First-principles data

r2SCAN+rVV10 predicts that a surface O atom (bonded to Al, and to C of the adsorbate; accepting an H bond from O; 0.7 Å below the adsorbate-free surface's top heavy atom) beside reacted MeCHO (bonded to the surface, from which H2O came loose) on amorphous Al2O3 with 7.2 OH per nm² (coverage 0.90 per nm²) (remark: one small patch, and a learned potential made the glass; the surface is metastable, as it has a lower form; other products may be lower) has a d(O–Al) of 1.82 Å, a d(O–C_ads) of 1.38 Å and a H-to-acceptor distance in the hydrogen bond received from oxygen of 1.66 Å.